Relaxed structures from a DFT study of the aqueous cleavage of the Si-N bond of Si(NH2)3-NH2 (a cluster model of silicon nitride) by water; 4 further explicit waters

They can include metastable forms and fragments. Learned potentials proposed many of the starting structures.

The reactants' complex (18 H, 4 N, 5 O and 1 Si atoms, singlet), relaxed in B3LYP-D4 in a continuum of water:
28
pbc="F F F"
N -0.121 1.168 -1
Si -1.169 -0.095 -0.441
N -0.637 -1.119 0.823
N -2.531 0.73 0.245
N -1.319 -1.16 -1.802
O -1.484 2.199 2.428
O 2.302 0.842 0.482
O 2.676 -1.893 0.034
O 1.102 1.236 2.987
O 1.261 -2.186 -2.299
H 0.223 1.122 -1.959
H -0.36 2.132 -0.771
H -0.556 -0.74 1.764
H 0.126 -1.768 0.645
H -2.989 1.435 -0.334
H -3.247 0.153 0.687
H -1.862 -2.012 -1.659
H -1.598 -0.741 -2.691
H -1.439 3.124 2.143
H -1.875 1.712 1.653
H 1.479 0.978 -0.055
H 2.502 -0.115 0.363
H 3.585 -2.179 -0.141
H 2.198 -2.017 -0.825
H 0.204 1.568 2.762
H 1.538 1.08 2.118
H 0.348 -1.812 -2.154
H 1.645 -1.641 -3.003

The products' complex (18 H, 4 N, 5 O and 1 Si atoms, singlet), relaxed in B3LYP-D4 in a continuum of water:
28
pbc="F F F"
N -0.239 0.725 2.331
Si 0.073 0.023 0.782
N -0.06 -1.789 1.62
N 0.313 1.895 0.055
N 3.322 1.268 -1.061
O -0.786 -2.509 -1.722
O 1.64 -0.378 0.377
O -3.379 -1.2 0.646
O -1.841 1.199 -2.283
O -1.087 -0.316 -0.293
H -0.871 -1.664 -1.179
H -0.424 1.714 2.467
H 0.097 -2.508 0.909
H -0.989 -1.97 2.011
H 0.531 1.879 -0.945
H 1.053 2.435 0.512
H 2.958 1.546 -1.977
H 4.198 0.771 -1.238
H 0.084 -2.445 -2.143
H 0.623 -1.954 2.365
H -0.57 0.183 3.124
H 2.21 0.258 -0.146
H 3.574 2.133 -0.576
H -2.496 -0.868 0.289
H -2.369 0.62 -2.85
H -1.549 0.613 -1.512
H -0.551 2.436 0.147
H -3.467 -2.095 0.29

An intermediate (18 H, 4 N, 5 O and 1 Si atoms, singlet), relaxed in B3LYP-D4 in a continuum of water:
28
pbc="F F F"
N -0.306 -1.462 -1.491
Si -0.736 -0.029 -0.037
N -2.37 -0.676 -0.049
N -0.236 1.144 -1.256
N 0.493 -0.829 0.926
O -2.36 -2.989 1.557
O -1.002 1.141 1.233
O 1.308 2.498 1.985
O 2.968 0.509 0.79
O 2.486 1.375 -1.816
H 0.685 -1.447 -1.752
H -0.512 -2.413 -1.172
H -3.082 -0.089 0.386
H -2.746 -1.049 -0.92
H -0.484 2.109 -1.039
H -0.517 0.959 -2.219
H 0.382 -0.704 1.931
H 0.699 -1.81 0.746
H -1.521 -2.97 2.041
H -2.346 -2.159 1.004
H -0.834 -1.329 -2.359
H -1.669 1.812 1.033
H 0.464 2.05 1.742
H 1.992 1.896 1.62
H 2.971 0.856 -0.13
H 2.123 -0.019 0.819
H 1.509 1.305 -1.6
H 2.639 2.319 -1.975

An intermediate (18 H, 4 N, 5 O and 1 Si atoms, singlet), relaxed in B3LYP-D4 in a continuum of water:
28
pbc="F F F"
N -0.11 1.956 -0.269
Si -0.466 0.258 0.051
N -2.087 -0.231 0.515
N 0.861 -0.87 0.267
N -0.156 0.733 2.054
O -1.029 -2.824 -2.163
O -1.991 -3.091 0.507
O -0.62 -0.193 -1.635
O 2.524 2.859 -0.339
O 3.448 0.279 0.262
H -0.441 2.635 0.417
H -0.405 2.281 -1.19
H -2.508 0.15 1.361
H -2.782 -0.218 -0.23
H 0.945 -1.335 1.169
H 0.939 -1.578 -0.462
H 0.804 1.052 2.216
H -0.771 1.479 2.392
H -0.855 -1.857 -2.01
H -0.161 -3.208 -2.355
H -0.307 -0.067 2.676
H -1.644 -3.17 -0.407
H -1.232 0.345 -2.156
H -2.035 -2.108 0.629
H 2.688 3.122 -1.257
H 1.584 2.509 -0.335
H 2.54 -0.127 0.251
H 3.266 1.219 0.041
